Computed values

single Mo-for-W substitution in a freestanding 2H-WSe₂ monolayer strained in plane to εxx = εyy = +2%
functional: rev-vdW-DF2
stable charge state at midgap Fermi level: 0.00 e

an extra Ca atom in amorphous LaAlO3, charge +2, Fermi level at mid-gap, mean over cells' lowest sites
functional: r2SCAN+rVV10 on r2SCAN geometries
remark: not checked against measurements; a learned potential made the glass
E_sol (ref. bulk Ca): -3.49 eV
solution energy referenced to the isolated Ca atom: -5.73 eV

amorphous SiO₂ surface with 1.4 free OH/nm², etch step (*O)2Si(OH)2 + H2O(g) → (*O)Si(OH)3 + *OH (H2O breaking the Si-O back bond, with a neighbouring group of the surface as the proton's relay; once the site has reacted with 1 H2O), at the Si atom initially coordinated to four O atoms at 1.61, 1.63, 1.63 and 1.64 Å, breaking the 1.63 Å bond, 1.45 nm² supercell
functional: HSE06-D3(BJ)//r2SCAN+rVV10
remark: one patch of a glass that a learned potential made; one site of one small amorphous model; other bonds change too; the surface is metastable, as it has a lower form
computed E_gap (thin slab, incl. surface states, products adsorbed): 6.67 eV

otherwise clean Ge(001)-2×1 with one Ga atom as the first atom's dimer partner, reaction H* + H* → H2(g) (recombinative desorption) at neighbouring atoms of two dimers in one row (Ge-H and Ge-H), lateral cell area of 2.56 nm²
functional: HSE06-D3(BJ)//r2SCAN+rVV10
remark: r2SCAN+rVV10 missed its lab check on barriers
activation energy: 1.69 eV
activation energy of the reverse reaction starting from the adsorbed products: 0.37 eV

platinum at the coincidence-lattice interface of rhodium (111) with the aluminum-terminated (0001) face of α-phase Al₂O₃, 0.75 nm² of interface per solute atom, surface cell ratio 3:1, relative rotation 30°, residual Al₂O₃ strain -2.2% / -2.2%
functional: r2SCAN
remark: not checked against measurements; an idealized interface, with no sites tried inside the Al2O3; the cell's two interfaces act on each other across the thin layer; the host has moments that may be an artifact
segregation energy at the most stable site, relative to a substitutional site in bulk Rh (negative = favorable segregation): 0.02 eV

polar orthorhombic (Pca21) Hf₀.₂₅Zr₀.₇₅O₂ with Y on 12.5% of the cation sites and compensating vacancies on 3.12% of the O sites, cell relaxed to zero stress, single Zr₂₁Hf₇Y₄O₆₂ SQS, all units switched together via the tetragonal structure
functional: LDA
remark: the same calculation in r2SCAN+rVV10 missed its lab check; a more distorted form of the stress-free polar phase is lower; real films switch at far lower fields
forward-switching intrinsic Ec, from the steepest gradient of the energy–polarization path: 6.4 MV/cm
intrinsic coercive field from the maximum slope of the switching path, backward: 8.1 MV/cm

the reaction CH3OH* + Cl* → CH3O* + HCl* on Ru(0001) precovered with 5.9 Cl per nm², 1.02 nm² cell
functional: r2SCAN+rVV10//rev-vdW-DF2
remark: not checked against measurements
reaction energy for separately adsorbed reactants and products: 1.08 eV

near-interface Ga_Hf in an a-HfO₂/a-InGaZn₄O₇ stack, interface 1, depth 1.0 Å into a-HfO₂, 7 oxygen neighbors
functional: r2SCAN
remark: one site in one model; includes a wider rearrangement of the stack; involves a charge at which the stack's own anions bond to each other; not converged with the cell's size; the same calculation in HSE06 missed its lab check
disproportionation energy U_eff for 2 D^q → D^(q+1) + D^(q−1), q = 0: -1.26 eV

vitreous SrTiO₃, reaction Ti-O + NH3 → Ti-NH2 + H-O of one molecule with one Ti-O bond, one typical scissile bond of 1.83 Å, first coordination shell of the attacked Ti: 5 O, of the leaving O: 2 Ti, 2 Sr at 90°, 94° and 129° from the bond
functional: r2SCAN+rVV10
remark: barely checked against measurements; a learned potential made the glass; other bonds change too; probably about 0.2 eV too low, to judge by coupled cluster on molecules; the search is unsure in glasses with a metal; includes the molecule's move from another atom, where it may react more easily; the attacked bond doesn't fully break
Ea (from the molecule's lowest state next to the bond): 1.08 eV

amorphous In-Ga-Zn-O (In:Ga:Zn = 10:1:1), O atom (bonded to 3 In and 1 Zn; 3.85 Å from the defect) at an O vacancy holding one H (charge -1; as H on metal; the missing O was bonded to 4 In; nearest metals In at 2.0 Å, In at 2.0 Å, In at 2.5 Å, In at 2.5 Å and Zn at 3.4 Å)
functional: HSE06 on r2SCAN geometries
remark: such values missed their lab check; a learned potential made the glass; it may ionize in a larger cell; metals trap two of the electrons, and in HSE06 such forms are almost never as stable as charge +1
¹⁷O C_Q: 2.43 MHz

amorphous In-Ga oxide (In:Ga = 1:5), Ga atom (bonded to 5 O; 2.76 Å from the defect) at an O vacancy (charge 0; the missing O was bonded to 3 Ga; nearest metals Ga at 1.4 Å, Ga at 1.6 Å, Ga at 2.8 Å, Ga at 3.2 Å and Ga at 3.4 Å)
functional: LAK on r2SCAN geometries
remark: such values missed their lab check; a learned potential made the glass
⁷¹Ga C_Q: 20.4 MHz

gas-phase reaction Hf(MeCp)2(CH3)2 + SiH(NH2)3 → HfH(MeCp)2(CH3) + Si(CH3)(NH2)3, second reactant: a molecular model of a hydride on nitride; surface modeled: silicon nitride
functional: transition-state theory with Eckart tunneling on r2SCAN-D4//ωB97X-D3(BJ)
remark: not checked against measurements
log10 k_HPL at 100 °C (k in cm³/molecule/s): -27.7
log10 k_HPL at 200 °C (k in cm³/molecule/s): -25.6
log10 k_HPL at 300 °C (k in cm³/molecule/s): -24.2
log10 k_HPL at 400 °C (k in cm³/molecule/s): -23.2

excess Co atom in non-crystalline ZrO₂, charge state q = +2, arithmetic mean over cells
functional: DD-PBE0 on r2SCAN geometries
remark: not checked against measurements; a learned potential made the glass; a lower path may be missing
migration barrier over 10 Å from the lowest-energy site: 2.90 eV

HF-mediated aqueous cleavage of the Hf-O bond, doped/mixed HfO₂ cluster model Hf(OH)₃-OZr(OH)₃, plus 3 explicit H2O, etchant conc. 1 M, route beginning with attachment of the incoming group to the metal
functional: ωB97M-V/C-PCM//B3LYP-D4
remark: this method missed its lab check; the change with temperature is unreliable; the metal has fewer neighbors than in many solids, so may react far more easily than its film; the metal may hold too few waters; ωB97M-V's barriers on metals are below measured ones; forms with a further bridge, which can be much lower, were left out
log10 of the per-bond transition state theory rate in s⁻¹ at 80 °C in 1 M etchant: 3.6

reaction SiH2I2* → SiH2I* + I* on Si-terminated IrSi(011) (axes b < a < c) precovered with 2.5 CH2CHCH2 per nm², lateral cell area: 1.57 nm²
functional: RPBE//rev-vdW-DF2
remark: not checked against measurements; it may split as it lands
reaction energy for separately adsorbed reactants and products: -0.81 eV

Si on Ga's site with added H near the interface of amorphous Al2O3 on β-Ga2O3(-201), distance into β-Ga₂O₃ from interface 1: 2.3 Å
functional: HISS
remark: one site in one model; its depth differs with its charge; not checked against measurements
binding energy (positive if bound) relative to a free H atom (Fermi level at the VBM of β-Ga2O3): 6.06 eV
binding energy (positive if bound) relative to a free H atom (Fermi level at mid-gap of β-Ga2O3): 3.38 eV
binding energy (positive if bound) relative to a free H atom (Fermi level at the CBM of β-Ga2O3): 0.71 eV

β-Si₃N₄(0001) slab with 6.0 NH₂ and 6.0 NH surface sites per nm², reaction N-Ta(NtBu)(NEt2)2* + N2H4 → N-Ta(NtBu)(NEt2)(NHNH2)* + HNEt2 (co-reactant's ligand exchange; following N-H* + Ta(NtBu)(NEt2)3 → N-Ta(NtBu)(NEt2)2* + HNEt2; the grafted Ta is bonded to one NH of the surface), lateral cell size 1.50 nm²
functional: r2SCAN+rVV10
top of the slab's occupied states referenced to vacuum before the step: -4.28 eV
slab ε_LUMO referenced to the vacuum level (before reaction): -0.68 eV
change in outward dipole moment per cell from the initial surface to the transition state: -0.08 e Å

amorphous In-Ga-Zn-O (In:Ga:Zn = 2:1:2), In atom (with a share of the trapped electrons; neighbours O at 2.14, 2.15 and 2.35 Å; nearest metal Zn at 2.71 Å; 3.26 Å from the defect) at interstitial H (charge -1; as a hydroxyl; nearest metals Ga at 2.3 Å, Zn at 2.4 Å, In at 2.9 Å, Zn at 3.1 Å and In at 3.3 Å)
functional: HSE06 on r2SCAN geometries
remark: such values missed their lab check, which had only other elements; a learned potential made the glass; the structure isn't a minimum in HSE06; metals trap two of the electrons, and in HSE06 such forms are almost never as stable as charge +1; includes a lasting rearrangement of the glass
¹¹⁵In NMR quadrupolar coupling parameter C_Q: -452 MHz
quadrupole asymmetry parameter η: 0.29

Si0.5Ge0.5(100)-(2×1), with one F on each dimer atom, etch step (*Ge)2(*GeF)SiF + F(g) → (*Ge)(*GeF)SiF2 + *Ge• (F• breaking the Si-Ge back bond, from the Si side), at a site where one Si atom starts bonded to F at 1.59, Ge at 2.38, Ge at 2.39, Ge at 2.46 Å, 1.22 nm² cell
functional: rev-vdW-DF2//r2SCAN+rVV10
remark: not checked against measurements; its electronic state is in doubt; one random arrangement of the alloy
ΔE from the separated reactants to the product: -4.26 eV

polar orthorhombic (Pca21) HfO2 with Sc on 6.25% of the cation sites and compensating vacancies on 1.56% of the O sites, clamped to the polar phase's (111) plane at +2% biaxial strain, in its own lowest orientation, one quasi-random Hf30Sc2O63 cell
functional: LDA
remark: not checked against measurements
relative energy (polar Pca2_1 film = 0): 0.0 meV per formula unit

sapphire (alumina), C(Al)-Zn(Al) associate, most favourable atomic arrangement for each defect charge
functional: r2SCAN
remark: the supercell may bias an open shell's anisotropy; not checked against measurements
lowest principal value of the elastic dipole tensor for q = -1, EF = E_VBM (positive = expansive): 5.5 eV
second-largest principal value of the elastic dipole tensor Pij at q = -1 with the Fermi level at the valence band edge (positive sign for expansion): 7.7 eV
largest eigenvalue of the defect force-dipole tensor at charge -1, with the Fermi level at the valence band edge (positive when the defect expands the lattice): 9.9 eV

single Ir adatom at an A step (with a square microfacet) of Pd(111)
functional: PBEsol
remark: the same calculation in r2SCAN+rVV10 missed its lab check on metal adatoms; functionals disagree on its spin; one such structure, met by chance
ΔE_ads relative to the free atom, after incorporation into or rearrangement of the surface: -7.207 eV

one Hf atom on substrate-free graphene with a V6 hole (one C6 ring removed) and one F attached to each of its 6 rim atoms
functional: RPBE on r2SCAN+rVV10 geometries
remark: the same calculation in r2SCAN+rVV10 missed its lab check
ETS − E_free atom for penetration through the sheet: -0.99 eV
transition-state energy of through-layer migration, adatom on the pristine layer as reference: -0.10 eV

zinc selenide (ZnSe), As(Se) defect, overall spin moment 0 μB when the defect charge is +1, 1 μB when it is 0
functional: HSE06
remark: such values missed their lab check
Franck–Condon energy EFC in final charge state 0, from the ground-state geometry of initial charge state +1: 2.34 eV

P21/c monoclinic phase of HfO₂ with Al dopants on 3.12% of cation sites and P co-dopants on 3.12%, zero pressure, one Hf₃₀AlPO₆₄ SQS
functional: HSE06 on r2SCAN+rVV10 geometries
remark: not checked against measurements
computed E_gap (counting any defect levels): 5.75 eV

ferroelectric Pca2_1 HfO₂(001) film sandwiched between W(110) electrodes under short-circuit conditions, 8 cation planes thick, bcc W strained to fit the film, abrupt single-domain model, polarization counted from cubic fluorite, with 1/2 O added and 1/2 H added for each outermost cation at its top interface, polarized toward the top interface
functional: r2SCAN+rVV10
remark: not checked against measurements
out-of-plane polarisation at the film centre normalised to the bulk value: 103 %

gas-phase ligand exchange Ni(acac)2 + Al(CH3)2Cl → Ni(acac)Cl + Al(acac)(CH3)2, acac: acetylacetonate
functional: PW6B95-D3(BJ)//ωB97X-D3(BJ)
remark: not checked against measurements; a ground state's spin is unsure
ΔH of reaction at 298 K: -67.7 kJ/mol

silicon (Si), Sn(Si)-Zn(Si) associate, overall spin moment 1 μB when the defect charge is -1, 0 μB when it is -2
functional: HISS + one-dimensional multiphonon theory with HSE06 coupling
remark: such values missed their lab check badly, and real capture can be far faster
direct multiphonon electron capture cross-section at 300 K, charge state -1: 1.1e-17 cm²

a-In-Ga-Zn-O (In:Ga:Zn = 3:1:1) containing an F_i defect, averaged over sites
functional: HSE06
remark: a learned potential made the glass; not checked against measurements; a lower hop is often missed; one hop doesn't show how mobile it is
lowest Em for one F hop, q = -1: 0.89 eV

amorphous ternary oxide containing indium and gallium in a mole ratio of 2 to 1, O atom (bonded to 2 In and 1 Ga at 1.83 to 2.22 Å), quenched structure 3, no defects
functional: r2SCAN
remark: such values missed their lab check; a learned potential made the glass
¹⁷O C_Q: 5.13 MHz
quadrupole asymmetry parameter η: 0.66

hydroxyl-covered hexagonal La₂O₃(0001) bearing 10.0 OH groups per square nanometer, surface O atom (bonded to 5 La; 3.3 Å below the adsorbate-free surface's top heavy atom) beside the adsorbed product of the step O-H* + AlMe3 → O-AlMe2* + CH4, adsorbate coverage of 0.83 per nm²
functional: HSE06 ΔSCF on r2SCAN+rVV10 geometries
remark: its lab check passed, but had no case like this; one of several forms of this termination; the surface is metastable, as it has a lower form; the product may have lower forms; a little less sure, as it converged slowly
O 1s binding energy (referenced to the vacuum level of the adsorbate-free surface, calibrated to one measured line): 531.53 eV

reaction cod* → cyclo[CH2CH2CHCHCH2CHCHCH]* + H* on Al/Cu-terminated η2-CuAl(001) (axes b < c < a), cod: 1,5-cyclooctadiene
functional: r2SCAN+rVV10//rev-vdW-DF2
remark: not checked against measurements
reaction energy for separately adsorbed reactants and products: 0.30 eV